orthorhombic AlB3P2As2 [Cmm2] was studied in LDA (remark: doubtful: it includes the strain energy of another functional's geometry), where its formation enthalpy equals -0.06 eV/atom.

Within PET-OMAD-S+D3(BJ) (machine-learned potential), tetragonal TiSi4C5 [I-4] is found to have a formation enthalpy of -0.17 eV/atom.

Within r2SCAN, hexagonal silver aluminum oxide [P6_3/mmc] is found to have a formation enthalpy of -2.18 eV/atom.

Ca2Cd2SiGe [Imma] was studied in r2SCAN, where its formation enthalpy equals -0.44 eV/atom.